Computed values

r2SCAN with spin–orbit coupling gives monoclinic C7H7N5S (C2/c, no. 15) a valence-band spin splitting Δv of 0.00 meV, a k-linear spin-splitting coefficient of the valence band of 0.00 eV Å, a SOC-induced conduction-band spin splitting of 0.00 meV and a linear spin-splitting coefficient of the conduction band of 0.00 eV Å.

r2SCAN with spin–orbit coupling gives Cs2GeI4 (I4/mmm) a valence-band spin splitting Δv of 0.00 meV, a k-linear spin-splitting coefficient of the valence band of 0.00 eV Å, a SOC-induced conduction-band spin splitting of 0.00 meV and a linear spin-splitting coefficient of the conduction band of 0.00 eV Å.

r2SCAN with spin–orbit coupling predicts that monoclinic MgSi16O32 (P2/m, no. 10) has a valence-band spin splitting Δv of 0.00 meV, a k-linear spin-splitting coefficient of the valence band of 0.00 eV Å, a SOC-induced conduction-band spin splitting of 0.00 meV and a linear spin-splitting coefficient of the conduction band of 0.00 eV Å.

r2SCAN with spin–orbit coupling gives LiSn(NH2)3 (P21/c) a valence-band spin splitting Δv of 0.00 meV, a k-linear spin-splitting coefficient of the valence band of 0.00 eV Å, a SOC-induced conduction-band spin splitting of 0.00 meV and a linear spin-splitting coefficient of the conduction band of 0.00 eV Å.